Simulation summary

Experimentally, BaSnO3 (Pm-3m) has a bulk modulus of 146 GPa (cubic, ceramic). According to PBEsol, cubic BaSnO3 has a bulk modulus K of 152 GPa. At the PET-OMat-S (machine-learned potential) level, Pb3CdS4 (R-3m) shows a bulk modulus K of 56 GPa. At the rigid-ion Morse (force field) level, Mg3ZnO4 (Pm-3m) shows a bulk modulus K of 173 GPa. According to SevenNet-l3i5 (machine-learned potential), RbKH2In2B2P4O18 (P1) has a bulk modulus K of 53 GPa. According to PET-MAD-S 1.6 (machine-learned potential), Hf3SnS5Se2Te (Cm) has a bulk modulus K of 43 GPa. According to SevenNet-l3i5 (machine-learned potential), NaCuO2 (C2/m) has a bulk modulus K of 64 GPa. At the PBE level, TaNbP2 (Imm2) shows a bulk modulus K of 197 GPa. At the GFN1-xTB (tight binding) level, Ge7Sn2Si (Imm2) shows a bulk modulus K of 70 GPa. At the PBEsol level, Mg2Pt3O8 (R-3m) shows a bulk modulus K of 141 GPa. At the MACE-MPA-0 (machine-learned potential) level, Ni7Si4 (P-6m2) shows a bulk modulus K of 180 GPa. At the MACE-MPA-0 (machine-learned potential) level, NbSi6C7 (R3m) shows a bulk modulus K of 204 GPa. At the rigid-ion Morse (force field) level, Ti2SnO6 (C222) shows a bulk modulus K of 83 GPa. According to PET-OMat-S (machine-learned potential), RhCo (P6_3/mmc) has a bulk modulus K of 133 GPa. At the LDA level, CuAu-ordered InGaSb2 shows a bulk modulus K of 50 GPa. At the PET-OMAD-S (machine-learned potential) level, SrCaZnWO6 (Pc) shows a bulk modulus K of 145 GPa. According to PBE, Nb2WCrN2 (P4mm) has a bulk modulus K of 293 GPa. At the MACE-MPA-0+D3(BJ) (machine-learned potential) level, Na3LiNb4O12 (C2) shows a bulk modulus K of 70 GPa. According to PET-OMat-S (machine-learned potential), Mg3H2Cl4 (I4/mmm) has a bulk modulus K of 25 GPa. According to PET-OMAD-S (machine-learned potential), AlIn3P2AsSb (Cm) has a bulk modulus K of 57 GPa. As measured, SrTiO3 (Pm-3m) has a bulk modulus of 174 GPa (perovskite, isotropic aggregate). At the rigid-ion Morse (force field) level, cubic perovskite SrTiO3 shows a bulk modulus K of 169 GPa. At the PBEsol level, Mg4SeSTe2 (Pm) shows a bulk modulus K of 43 GPa. According to PET-OMAD-S (machine-learned potential), Pd6Bi3SbSe4 (Cm) has a bulk modulus K of 69 GPa. According to MACE-MPA-0 (machine-learned potential), Pd4Se3O (I-42m) has a bulk modulus K of 75 GPa. According to Stillinger-Weber (force field), Cd2Hg2SeTe3 (Cm) has a bulk modulus K of 45 GPa.